Simulation summary

Task: estimate the B3LYP-D4/C-PCM with 12 explicit outer waters result for [WF(OH)4(H2O)]⁻ in aqueous solution (S = 1 state in an octahedral environment).
Answer: av. W–F bond distance 2.072 Å, average W–OH bond length 2.018 Å, mean bond length ⟨W–Ow⟩ 2.220 Å, number of H-bonds donated to outer-shell waters 6 and number of H-bonds accepted from outer-shell waters 7